First-principles data

Crystal & Space group & System & Method & Result \\
\hline
Mg$_3$Ca & Pm-3m, No. 221 & - & DFT (PBEsol) & DOS within ~0.2 eV of E$_F$ 0.638 states/eV per atom; Voigt–Reuss–Hill shear modulus 17.16 GPa; Young's modulus (Voigt–Reuss–Hill average) 43.43 GPa; elastic constant C$_{11}$ 41.82 GPa; elastic constant C$_{12}$ 25.46 GPa; elastic constant C$_{44}$ 28.03 GPa \\
ZrPt$_2$S$_2$Te$_4$ & P3m1, No. 156 & external pressure of 0.5 GPa & hybrid DFT (HSE06) & DOS within ~0.2 eV of E$_F$ 0.236 states/eV per atom \\